| Compound | Space group | Case | Theory | Remark | Ionization potential [eV] |
|---|---|---|---|---|---|
| silver gallium sulfide (AgGaS<sub>2</sub>) | I4/mcm, no. 140 | (100) face | r²SCAN | - | 6.0 |
| BaBi2O5 | Cmcm | (112) surface | r²SCAN | - | 4.9 |
| tetragonal germanium dioxide | - | (100) face | r²SCAN | - | 8.7 |
| Ba2MgIrO6 | R-3m | (01-12) surface | r²SCAN | - | 4.0 |
| Rb<sub>3</sub>SiTe<sub>3</sub> | C2/m, no. 12 | (010) face | r²SCAN | - | 3.1 |
| ruthenium tantalum oxide RuTaO<sub>5</sub> | Pbam, no. 55 | (010) face | r²SCAN | - | 6.0 |
| zirconia (ZrO<sub>2</sub>) | P6<sub>3</sub>/mmc, no. 194 | (20-21) face | r²SCAN | - | 5.8 |
| NdFeO3 | Pnma | (112) surface | r²SCAN | 4f levels left out | 5.2 |
| beryllium vanadium sulfide BeVS<sub>3</sub> | C222<sub>1</sub>, no. 20 | (010) face | r²SCAN+rVV10 | - | 6.2 |
| manganese technetium oxide MnTcO<sub>3</sub> | R3c, no. 161 | (11-20) face | r²SCAN+U | - | 5.1 |
| indium titanium vanadium sulfide In<sub>2</sub>Ti<sub>2</sub>VS<sub>6</sub> | P-31m, no. 162 | (0001) face | r²SCAN | - | 4.3 |
| Na2WS4 | Fd-3m | (100) surface | r²SCAN | - | 6.3 |
| hauerite (manganese disulfide) | - | (100) face | r²SCAN+rVV10 | - | 5.2 |
| indium tin telluride In<sub>2</sub>SnTe | I-42d, no. 122 | (110) face | r²SCAN+rVV10 | - | 4.7 |
| Rb<sub>2</sub>BaTe<sub>2</sub>O<sub>8</sub> | R-3m, no. 166 | (0001) face | r²SCAN | - | 5.7 |
| Zn<sub>2</sub>GaAlSb<sub>2</sub>Se<sub>2</sub> | P2<sub>1</sub>, no. 4 | (100) face | r²SCAN+rVV10 | - | 5.1 |